* Ru(0001) with a quarter monolayer of atomic oxygen adsorbed at hcp hollows in a (2×2) arrangement, O atom (bonded to H and C; donating an H bond to O) of intact adsorbed CF3COOH, coverage 0.99 per nm²: PBEsol ΔSCF on r2SCAN+rVV10 geometries (remark: its lab check passed, but had no case like this) core-level O 1s binding energy (from the Fermi level, calibrated to one measured line) 533.18 eV
* silanol-terminated α-quartz SiO₂(0001) slab (geminal SiOH: 9.7 nm⁻²), surface O atom (bonded to H, and to C of the adsorbate; donating an H bond to O; 1.0 Å above the adsorbate-free surface's top heavy atom) beside reacted HCHO (turned into CH3O2 (with OH from the slab, on Si)), coverage 0.70 per nm²: HSE06 ΔSCF on r2SCAN+rVV10 geometries (remark: its lab check passed, but had no case like this; other products may be lower) core-level O 1s binding energy (from the vacuum level of the adsorbate-free surface, calibrated to one measured line) 538.50 eV, core-level O 1s binding-energy shift (relative to the substrate's own line) 0.52 eV
* bare W(110), O atom (in C5O5W; bonded to C, and to W of the surface) of reacted W(CO)6 (split into C5O5W (on W) and CO (on W)), coverage 0.88 per nm²: RPBE ΔSCF on r2SCAN+rVV10 geometries (remark: its lab check passed, but had no case like this; other products may be lower) core-level O 1s binding energy (from the Fermi level, calibrated to one measured line) 530.88 eV
* hydroxyl-covered (0001) face of alpha-Al₂O₃ bearing 15.3 bridged OH groups per square nanometre, surface O atom (bonded to 2 Al, and to Al of the adsorbate; accepting an H bond from O; 0.1 Å above the adsorbate-free surface's top heavy atom) beside the adsorbed product of the step O-SiMe3* + Al2Me6 → O-Al2Me5* + SiMe4 (earlier: SiMe3(NMe2) binds at O-H and loses NMe2 as HNMe2), coverage 0.73 per nm²: PBEsol ΔSCF on r2SCAN+rVV10 geometries (remark: its lab check passed, but had no case like this; the product may have lower forms) core-level O 1s binding energy (from the vacuum level of the adsorbate-free surface, calibrated to one measured line) 534.20 eV, core-level O 1s binding-energy shift (relative to the substrate's own line) -0.14 eV
* clean RuAl(110) slab, O atom (bonded to C, and to Al and Ru of the surface) of intact adsorbed HCOOH, coverage 1.00 per nm²: RPBE ΔSCF on r2SCAN+rVV10 geometries (remark: its lab check passed, but had no case like this; at best metastable, as a reacted form is lower) core-level O 1s binding energy (from the Fermi level, calibrated to one measured line) 531.39 eV
* bare Co(0001) slab, O atom (in CH3O2S; bonded to S, and to Co of the surface) of reacted MeSO3H (split into CH3O2S (on Co) and OH (on Co)), coverage 1.19 per nm²: r2SCAN ΔSCF on r2SCAN+rVV10 geometries (remark: its lab check passed, but had no case like this; other products may be lower) core-level O 1s binding energy (from the Fermi level, calibrated to one measured line) 530.87 eV
* TiN(001)/m-HfO₂(010)/TiN(001) (+3.7 O/nm²), added O atom (bonded to 2 Hf at 2.03 to 2.17 Å and 2 Ti at 2.07 to 2.51 Å; 2.0 Å into the monoclinic HfO2(010) from the electrode's outer plane) at interstitial O (2.0 Å into the monoclinic HfO2(010) from the electrode's outer plane) in a stack: r2SCAN ΔSCF (remark: atoms' shifts narrowly missed their lab check; one small model of the interface; includes a wider rearrangement of the stack; the oxide's binding energies are probably too high) core-level O 1s binding energy (from the Fermi level, calibrated to one measured line) 530.16 eV
* Ir(111), with a quarter layer of O in fcc hollows (2×2), O atom (in CHO; bonded to C, and to Ir of the surface) of reacted HCHO (split into CHO (on Ir and O) and H (on Ir)), coverage 0.98 per nm²: PBEsol ΔSCF on r2SCAN+rVV10 geometries (remark: other products may be lower) core-level O 1s binding energy (from the Fermi level, calibrated to one measured line) 531.58 eV
* amorphous InGaZnO4 with 6.9 OH per nm², surface O atom (bonded to Cl of the adsorbate; accepting an H bond from O; 1.5 Å above the adsorbate-free surface's top heavy atom) beside reacted ClF3 (split into ClF2O (with O from the slab, on In) and F (on In)), coverage 0.86 per nm²: HSE06 ΔSCF on r2SCAN+rVV10 geometries (remark: its lab check passed, but had no case like this; one small patch, and a learned potential made the glass; the surface is metastable, as it has a lower form; other products may be lower; less sure, as electrons probably drifted into a level that the hole pulls down) core-level O 1s binding energy (from the vacuum level of the adsorbate-free surface, calibrated to one measured line) 537.40 eV, core-level O 1s binding-energy shift (relative to the substrate's own line) 2.86 eV
* sandwich of non-crystalline Al₂O₃ between tungsten (110) slabs enriched in oxygen by 6.2 atoms per nm², O atom (bonded to 3 Al at 1.76 to 1.84 Å; 5.3 Å into the amorphous Al2O3 from the electrode's outer plane) in a stack: PBEsol ΔSCF on r2SCAN geometries (remark: atoms' shifts narrowly missed their lab check; one small model of the interface; the stack has a lower, rebuilt form; the oxide's binding energies are probably too high) core-level O 1s binding energy (from the Fermi level, calibrated to one measured line) 532.33 eV
* hydroxylated monoclinic HfO2(-111), with 2.3 terminal OH and 2.3 bridging OH per nm², surface O atom (bonded to 3 Hf, and to Zr of the adsorbate; 1.3 Å below the adsorbate-free surface's top heavy atom) beside reacted ZrCl4 (split into Cl3Zr (on Hf and O) and Cl (on Hf)), coverage 0.76 per nm²: r2SCAN ΔSCF on r2SCAN+rVV10 geometries (remark: its lab check passed, but had no case like this; other products may be lower) core-level O 1s binding energy (from the vacuum level of the adsorbate-free surface, calibrated to one measured line) 535.64 eV, core-level O 1s binding-energy shift (relative to the substrate's own line) 0.43 eV, initial-state part of the O 1s shift (relative to the substrate's own line) 0.48 eV, final-state (screening) part of the O 1s shift (relative to the substrate's own line) -0.05 eV
* TiN(111) slab capped by a complete O plane in place of the next N plane, with one O–H bond per three capping O atoms, O atom (in C5H14AlO; bonded to H, C and Al; donating an H bond to O) of reacted AlMe2(OiPr) (turned into C5H14AlO (with H from the slab, on O)), coverage 1.08 per nm²: r2SCAN ΔSCF on r2SCAN+rVV10 geometries (remark: its lab check passed, but had no case like this; an idealized termination; other products may be lower; the hole is probably overscreened in this small cell) core-level O 1s binding energy (from the Fermi level, calibrated to one measured line) 533.69 eV
* pristine (-111) facet of m-ZrO₂, surface O atom (bonded to 2 Zr, and to Si of the adsorbate; 0.1 Å above the adsorbate-free surface's top heavy atom) beside reacted SiMe3Cl (split into C3H9Si (on O) and Cl (on Zr)), coverage 0.75 per nm²: HSE06 ΔSCF on r2SCAN+rVV10 geometries (remark: its lab check passed, but had no case like this; other products may be lower) core-level O 1s binding energy (from the vacuum level of the adsorbate-free surface, calibrated to one measured line) 535.95 eV, core-level O 1s binding-energy shift (relative to the substrate's own line) 0.77 eV
* hydroxylated rutile SnO2(110), with 4.7 terminal OH and 4.7 bridging OH per nm², surface O atom (bonded to 3 Sn; 1.8 Å below the surface's top heavy atom; one of 6 alike): PBEsol ΔSCF on r2SCAN+rVV10 geometries (remark: its lab check passed, but had no case like this) core-level O 1s binding energy (from the vacuum level, calibrated to one measured line) 536.26 eV, core-level O 1s binding-energy shift (relative to the substrate's own line) 0.32 eV
* bare Pt(111) slab, O atom (bonded to 3 Pt of the surface) of the adsorbed product of the step RuO4 → RuO3* + O*, coverage 0.94 per nm²: RPBE ΔSCF on r2SCAN+rVV10 geometries (remark: its lab check passed, but had no case like this; the program warned about the relaxation's electronic state; the product may have lower forms) core-level O 1s binding energy (from the Fermi level, calibrated to one measured line) 530.05 eV
* structural model 2 of SiO₂ on (001)-oriented Si, mean line of the regular O atoms inside the amorphous SiO2 in a stack: r2SCAN ΔSCF on HSE06 geometries (remark: one small model of the interface) core-level O 1s binding energy (from the valence band maximum of Si, calibrated to one measured line) 532.57 eV
* hydroxylated (001) surface of anatase TiO₂ with 4.7 terminal OH groups per nm²: HSE06 ΔSCF on r2SCAN+rVV10 geometries (remark: the real surface's full reconstruction is left out) core-level O 1s binding energy (interior line, about 5 Å deep, from the vacuum level, calibrated to one measured line) 535.76 eV
* gaseous nitrosyl fluoride (FNO), O atom (bonded to N), isolated molecule: HSE06 ΔSCF on r2SCAN+rVV10 geometries core-level O 1s binding energy (from the vacuum level, calibrated to one measured line) 543.88 eV, core-level O 1s binding-energy shift (relative to O bonded to 2 H in gaseous H2O) 3.98 eV
* Si(100)-(2×1), with one H on each dimer atom, O atom (in O3Ru; bonded to Ru, and to 2 Si of the surface; one of 2 alike) of reacted RuO4 (split into O2Ru (on Si) and 2 × O (on Si)), coverage 0.85 per nm²: HSE06 ΔSCF on r2SCAN+rVV10 geometries (remark: its lab check passed, but had no case like this; other products may be lower) core-level O 1s binding energy (from the vacuum level of the adsorbate-free surface, calibrated to one measured line) 536.19 eV